Computed values

hexagonal TaSi₂ (P6₂22, no. 180), freestanding 0.44 nm thick membrane with (0001) surface orientation, made, thickness 2 ML, temperature 300 K, current direction [10-10] | RPBE on rescaled r2SCAN geometries (remark: not checked against measurements) | ballistic conductance normalised to width 4.81 G₀/nm | G_ballistic/A 0.845 ×10¹⁵ S/m² | bulk-normalized ballistic conductance per area 2.39 | bulk-normalized conductivity (CRTA, same τ as bulk) 3.06
cubic CoSi₂ (Fm-3m, no. 225), freestanding 1.23 nm thick membrane with (111) surface orientation, made, 12 atomic planes, both sides ending in Si 0.77 Å above the adjacent Co plane as cut, ordered O overlayer adsorbed on the upper side at 8.2 atoms nm⁻², current in the [10-1] direction at 300 K | RPBE on rescaled r2SCAN geometries (remark: not checked against measurements) | ballistic conductance normalised to width 12.7 G₀/nm | G_ballistic/A 0.794 ×10¹⁵ S/m² | bulk-normalized ballistic conductance per area 1.01 | bulk-normalized conductivity (CRTA, same τ as bulk) 0.731 | fraction of the adsorbate-free film's ballistic conductance along the same lattice direction 0.951
cubic TiN (Fm-3m, no. 225), freestanding 0.75 nm thick membrane with (110) surface orientation, made, thickness 5 ML, temperature 300 K, current direction [1-10] | RPBE on rescaled r2SCAN geometries (remark: not checked against measurements) | ballistic conductance per unit width at E − EF = -0.2 eV 7.94 G₀/nm | ballistic conductance per unit width at E − EF = -0.1 eV 8.07 G₀/nm | ballistic conductance per unit width at E − EF = +0.1 eV 9.38 G₀/nm | ballistic conductance per unit width at E − EF = +0.2 eV 8.87 G₀/nm
tetragonal NbP (I4₁md, no. 109), freestanding 0.44 nm thick membrane with (112) surface orientation, made, [11-1] transport at 300 K, 4 atomic planes, top and bottom surfaces differ, upper one terminated by Nb | PBEsol + non-self-consistent spin-orbit coupling on rescaled r2SCAN geometries (remark: not checked against measurements; very sensitive to the Fermi level) | ballistic conductance per unit width at E − EF = -0.2 eV 3.59 G₀/nm | ballistic conductance per unit width at E − EF = -0.1 eV 1.56 G₀/nm | ballistic conductance per unit width at E − EF = +0.1 eV 1.49 G₀/nm | ballistic conductance per unit width at E − EF = +0.2 eV 2.66 G₀/nm
tetragonal MoSi₂ (I4/mmm, no. 139), freestanding 1.81 nm thick membrane with (110) surface orientation, made, thickness: 8 atomic layers, top-side adsorbate: ordered H at 5.6 atoms/nm², temperature: 300 K, transport direction: [1-1-1] | RPBE on rescaled r2SCAN geometries (remark: not checked against measurements) | ballistic conductance normalised to width 5.63 G₀/nm | G_ballistic/A 0.239 ×10¹⁵ S/m² | bulk-normalized ballistic conductance per area 1.64 | bulk-normalized conductivity (CRTA, same τ as bulk) 1.18 | fraction of the adsorbate-free film's ballistic conductance along the same lattice direction 0.821
Ir (Fm-3m), free-standing 0.67 nm thick (111) film, 3 atomic layers, with 7.8 F atoms/nm² adsorbed in an ordered layer on the top face, 300 K, current along [1-21] | PBEsol + non-self-consistent spin-orbit coupling on rescaled r2SCAN geometries (remark: not checked against measurements) | ballistic conductance per unit width at E − EF = -0.2 eV 13.4 G₀/nm | ballistic conductance per unit width at E − EF = -0.1 eV 14.0 G₀/nm | ballistic conductance per unit width at E − EF = +0.1 eV 14.1 G₀/nm | ballistic conductance per unit width at E − EF = +0.2 eV 13.3 G₀/nm
tetragonal Al₂Cu (I4/mcm, no. 140), freestanding 0.75 nm thick membrane with (101) surface orientation, made, 12 atomic planes, both sides ending in Al 0.34 Å above the adjacent Cu plane as cut, ordered H overlayer adsorbed on the upper side at 4.3 atoms nm⁻², current in the [010] direction at 300 K | PBEsol on rescaled r2SCAN geometries (remark: not checked against measurements) | ballistic conductance normalised to width 4.71 G₀/nm | G_ballistic/A 0.486 ×10¹⁵ S/m² | bulk-normalized ballistic conductance per area 0.509 | bulk-normalized conductivity (CRTA, same τ as bulk) 0.297 | fraction of the adsorbate-free film's ballistic conductance along the same lattice direction 0.706
cubic Cu (Fm-3m, no. 225), freestanding 1.07 nm thick membrane with (100) surface orientation, made, thickness: 6 atomic layers, top-side adsorbate: ordered F at 7.8 atoms/nm², temperature: 300 K, transport direction: [001] | r2SCAN (remark: not checked against measurements) | ballistic conductance normalised to width 7.82 G₀/nm | G_ballistic/A 0.565 ×10¹⁵ S/m² | bulk-normalized ballistic conductance per area 0.510 | bulk-normalized conductivity (CRTA, same τ as bulk) 0.376 | fraction of the adsorbate-free film's ballistic conductance along the same lattice direction 0.556